We ran RPBE on r2SCAN geometries on nitrogen-site nickel (Ni_N) in tantalum heminitride (Ta2N) (P-31m, trigonal) (the lowest of the inequivalent sites, rich limits set by the pure elements or spontaneous vacancies, ignoring other compounds) (remark: not checked against measurements) and found that its E_sol(Ni), Ta-rich, μ_Ni = E_bulk(Ni) is 2.40 eV and its E_sol(Ni), N-rich, μ_Ni = E_bulk(Ni) is 4.75 eV. We ran RPBE on r2SCAN geometries on slip along [100] on the (011) plane of moly disilicide (MoSi2) (I4/mmm, tetragonal) (between atomic planes 1.00 Å apart, under 3% tensile strain along the plane's normal, counting the work against that constant stress) (remark: not checked against measurements) and found that its γus (normal relaxation only) is 1346 mJ/m². When Ir solute atom at an W lattice site, coherent TB on (112), in wolfram (W) (Im-3m, cubic) is calculated with r²SCAN, the Bader charge of Ir at the site nearest the fault plane is -1.29 e, the nearest-neighbor distance of Ir on the site nearest the fault plane is 2.753 Å, the Bader charge of Ir far from the fault is -1.32 e, the shortest bond length of Ir in the bulk-like region away from the fault is 2.77 Å and the relaxation volume far from the fault is -1.4 Å³. When Ru(Me-amd)2(CO)2 adsorbed on Ru(0001) precovered with 12.6 Si per nm² (1.59 nm² cell, Me-amd: N,N'-dimethylacetamidinate) is calculated with rev-vdW-DF2 (remark: the surface itself rearranges; an adsorbed state may be short-lived; the layer has a lower arrangement that the search missed; the search may have missed a lower arrangement of the layer), the longest Ru-N bond length in the adsorbate is 2.15 Å, the longest C-N bond length in the adsorbate is 1.44 Å, the C-C bond length of the adsorbed species is 1.50 Å, the Ru–C bond distance in the adsorbate is 1.86 Å and the C–O bond distance in the adsorbate is 1.16 Å. We ran HSE06 on r2SCAN geometries on an O atom (bonded to 1 Ga and 2 Zn; 3.64 Å from the defect) at interstitial H (charge +1; as a hydroxyl; nearest metals Ga at 2.4 Å, Zn at 2.5 Å, Zn at 2.6 Å, Ga at 2.8 Å and Zn at 3.1 Å) in amorphous GaZnO_x (Ga/Zn = 1/2) (remark: such values missed their lab check; a learned potential made the glass) and found that its oxygen-17 quadrupolar coupling C_Q is 4.73 MHz. We ran DFT-LDA on the perovskite phase of BaSnO3 ((110) film at 0% biaxial strain, space group C2/m, pseudocubic axes a ≤ b) (remark: the same calculation in PBEsol on the r2SCAN+rVV10 structure missed its lab check; its symmetry isn't settled) and found that its clamped-ion permittivity ε∞,a is 4.78, its b-axis optical permittivity is 4.78 and its ε^∞_cc is 4.78. When polar orthorhombic (Pca21) HfO2 with Co on 3.12% of the cation sites and compensating vacancies on 1.56% of the O sites (stress-free, one quasi-random Hf31CoO63 cell, uniform polarization reversal with oxygen crossing the cation planes, through Pbcm) is calculated with r2SCAN+rVV10 (remark: this method missed its lab check; real films switch at far lower fields), the ideal coercive field from the steepest point of the switching energy profile, forward is 17.1 MV/cm and the intrinsic Ec from the steepest slope of the path (backward) is 17.1 MV/cm. We ran RPBE//rev-vdW-DF2 on dissociation of adsorbed CHOH into COH* and H* on Si-terminated Mo5Si3(110) and found that its barrier height from the adsorbed reactant to the transition state is 0.25 eV. We ran HSE06 on r2SCAN geometries on an O atom (bonded to 2 In and 1 Ga; 2.85 Å from the defect) at interstitial H (charge +1; as a hydroxyl; nearest metals In at 2.8 Å, Ga at 2.9 Å, In at 2.9 Å, In at 3.1 Å and In at 3.1 Å) in amorphous InGaO_x (In/Ga = 3/1) (remark: such values missed their lab check; a learned potential made the glass; includes a lasting rearrangement of the glass) and found that its oxygen-17 quadrupolar coupling C_Q is 5.34 MHz. We ran r2SCAN on HSE06 geometries on substitutional iron (Fe_Si) in c-elemental silicon (charge -1, spin 5/2, about Td symmetry, nucleus: Fe with 4 Si at 2.39 Å, part of the defect and with the most spin) (remark: transition-metal guests' couplings missed their lab check; the orbital term is left out, and may be large) and found that its ⁵⁷Fe Fermi contact coupling is -1.22 MHz and its iron-57 axial hyperfine constant (A∥ − A_iso)/2 is 0.00 MHz. We ran ωB97X-D3(BJ) on gaseous GeMe3(OAc) (name: (acetato)trimethylgermane) and found that its maximum C–Ge–O valence angle is 151 ° and its bond angle ∠(O–Ge–O) is 51 °. When an O atom (neighbours Ga at 1.80 Å (which has 4 O), Zn at 1.91 Å (4 O), In at 2.18 Å (5 O)) in am-InGaZnO4 (defect-free, quenched sample 1, 1 eV broadening, energy scale calibrated to ZnO's measured peak) is calculated with LAK with a full core hole on r2SCAN geometries (remark: such values missed their lab check; a learned potential made the glass), the photon energy at which the O K-edge absorption cross section first reaches 0.25 Mb is 531.92 eV, the intensity-weighted mean energy of the O K-edge absorption (528–548 eV) is 538.62 eV, the position of the 1st of 4 absorption peaks at the O K edge is 535.1 eV, the photon energy of O K-edge absorption peak 2 of 4 is 537.2 eV, the O K-edge photoabsorption peak location (no. 3 of 4) is 539.8 eV and the photon energy of the 4th of 4 absorption maxima at the oxygen K edge is 545.9 eV. When the gas-phase reaction GaEt3(AsH3) → GaEt3 + AsH3 is calculated with ωB97M-V//PBE0-D3(BJ) (remark: this method missed its lab check), the enthalpy of bond dissociation at 298 K is 26.3 kJ/mol, the Gibbs free energy change of the reaction at 298 K and 1 bar is -14 kJ/mol, the Gibbs free energy change of the reaction at 500 K and 1 bar is -44 kJ/mol and the Gibbs free energy change of the reaction at 700 K and 1 bar is -73 kJ/mol. We ran RPBE ΔSCF on r2SCAN+rVV10 geometries on a surface Ti atom (bonded to 8 Si, and to Cl of the adsorbate; level with the adsorbate-free surface's top heavy atom; one of 3 alike) beside reacted SiHCl3 (split into Cl2HSi (on Si and Ti) and Cl (on Ti)) on clean C54 TiSi2(001) surface (coverage 0.64 per nm²) (remark: its lab check passed, but had no case like this; the thin slab distorts; the surface is metastable, as it has a lower form; other products may be lower) and found that its binding energy offset of the titanium 2p3/2 photoemission peak from the substrate's own peak is 0.53 eV. When ZrO2, tetragonal, S.G. P42/nmc (stress-free) is calculated with r2SCAN+rVV10, the mean Zr charge state from Bader partitioning, positive for electron loss is 2.70 e and the mean O charge state from Bader partitioning, positive for electron loss is -1.35 e. When an H atom (neighbours Zn at 1.64 Å (which has 3 O), Zn at 1.71 Å (3 O); nearest O at 2.54 and 2.58 Å) at interstitial H (charge -1; as H on metal; nearest metals Zn at 1.6 Å, Zn at 1.7 Å, Zn at 2.4 Å, Zn at 2.6 Å and Zn at 3.1 Å) in amorphous InZnO_x (In/Zn = 1/5) is calculated with HSE06 on r2SCAN geometries (remark: such values missed their lab check, which had only other elements; a learned potential made the glass; usually not the lowest form at this charge), the ²H QCC (C_Q) is 0.081 MHz and the η (EFG) is 0.11. When gaseous CuBr (name: copper monobromide) is calculated with r2SCAN-D4//ωB97X-D3(BJ) (remark: includes a large, rough spin-orbit shift), the vertical IP is 9.36 eV. We ran RPBE//rev-vdW-DF2 on the reaction Mo(CH2CHCH2)Cp(CO)2* + O* → Mo(CH2CHCH)Cp(CO)2* + OH* on Mo(110) and found that its ETS − EIS, with the reactants adsorbed separately as the initial state is 1.78 eV. When the aqueous equilibrium [Ga(H2O)6]³⁺ + Br⁻ ⇌ [GaBr(H2O)5]²⁺ + H2O is calculated with r2SCAN-D4/SMD//B3LYP-D4 with 12 explicit outer waters (remark: the same calculation in ωB97M-V/SMD missed its lab check; the method's mean absolute error on like measurements is 1.9 log units), the log10 of the stability constant at 25 °C is -3.2. When an isolated pair of neutral F and Nb atoms (lowest electronic state found, relative to the separate atoms) is calculated with scalar-relativistic ωB97M-V (remark: not checked against measurements), the pair interaction energy at an interatomic distance of 1.1 Å is 25.17 eV, the pair interaction energy at an interatomic distance of 1.2 Å is 12.84 eV, the pair interaction energy at an interatomic distance of 1.3 Å is 4.975 eV, the pair interaction energy at an interatomic distance of 1.4 Å is 0.060 eV, the pair interaction energy at an interatomic distance of 1.5 Å is -2.865 eV and the pair interaction energy at an interatomic distance of 1.6 Å is -4.468 eV. We ran CCSD(T)//ωB97X-D3(BJ) on the gas-phase electron-impact dissociative ionization e + BH(NH2)2 → B(NH2)2⁺ + H + 2e (remark: not checked against measurements) and found that its 0 K thermochemical threshold energy is 10.40 eV. We ran ωB97X-D3(BJ) on gaseous GeH2(NMe2)2⁺ (doublet, cation of: bis(dimethylamino)germane) and found that its bond angle ∠(N–Ge–N) is 107 °. When the reaction O-H* + HfCp(NMe2)3 → O-Hf(C5H5)(NMe2)2* + HNMe2 (HfCp(NMe2)3 = (cyclopentadienyl)tris(dimethylamido)hafnium) at a full inhibitor layer of butanoic acid (bound by nPrCOOH + OH* → C4H7O2* + H2O; 3.4 per nm²), less one molecule per cell, on amorphous SiO2 with 4.1×10¹⁴ OH/cm² (1.45 nm² cell) is calculated with optB88-vdW//r2SCAN+rVV10 (remark: not checked against measurements; one patch of a glass that a learned potential made; the slab has a lower form), the ΔE, separated reactants → adsorbed products is -2.45 eV. We ran r2SCAN ΔSCF on an O atom (bonded to 2 Hf at 2.01 to 2.10 Å and 1 Ta at 2.38 Å; 1.8 Å from the defect's centre; 2.2 Å into the amorphous HfO2 from the electrode's outer plane) at an O vacancy (3.8 Å into the amorphous HfO2 from the electrode's outer plane) in a stack of metal-insulator-metal stack (amorphous HfO2, TaN(001) electrodes, O excess of 4.8 atoms/nm²) (remark: atoms' shifts narrowly missed their lab check; one small model of the interface; the stack has a lower, rebuilt form) and found that its O 1s core-level shift relative to the same atom in the defect-free structure is 0.84 eV.